Computed values

DFT (PBE) run on SrMg2N2 (space group P-3m1), (0001) in-plane biaxial strain of -3.6% finished: (0001) out-of-plane strain = 2.107 %
DFT (r2SCAN) run on TaVN (space group P4/nmm) finished: volume per atom = 11.6 Å^3/atom
rev-vdW-DF2 run on WMo2VS8 (space group Imm2), (010) in-plane biaxial strain of -1.2% finished: volume per atom = 17.3 Å^3/atom
PET-OMAD-S (machine-learned potential) run on AlIn3N4 (space group Pm-3m), at the lattice parameters of ScIn3N4 finished: arithmetic mean of the Voigt and Reuss shear moduli = 96.01 GPa, aggregate Young's modulus Y (VRH) = 238.8 GPa, C11 = 231.8 GPa, C12 = 116.7 GPa, C44 = 135.3 GPa, ν (Hill average) = 0.243